First-principles data

[mBEEF] Al1 Mo1 Nb1 W1 (space group #123), 2 + 2 superlattice: density of states N(E) averaged over approximately EF ± 0.4 eV = 0.798 states/eV per atom
[LAK] orthorhombic nickel monogermanide (space group #62): density of states N(E) averaged over approximately EF ± 0.4 eV = 0.325 states/eV per atom
[DFT-LDA] As1 Ga1 In1 N1 (space group #156): density of states N(E) averaged over approximately EF ± 0.4 eV = 0.100 states/eV per atom
[DFT (PBEsol)] Mg1 Zr2 (space group #166): density of states N(E) averaged over approximately EF ± 0.4 eV = 0.914 states/eV per atom